transition-state theory on r²SCAN+rVV10 run on a-SiO₂ with a surface OH coverage of 4.1 per nm², reaction O-H* + Ru(EtCp)(NC4H4) → O-Ru(EtCp)* + pyrrole (Ru(EtCp)(NC4H4) = (ethylcyclopentadienyl)(pyrrolyl)ruthenium) at a full inhibitor layer of acetic acid (bound by AcOH + OH* → C2H3O2* + H2O; 3.4 per nm²), less one molecule per cell,, lateral cell area 1.45 nm², under 10 Pa of gas (remark: not checked against measurements; one patch of a glass that a learned potential made; the slab has a lower form; with estimated vibrations) finished: common logarithm of k_des in s⁻¹ for the volatile product at 250 °C = 12.7, log10 of the reactive uptake coefficient at 250 °C = -10.3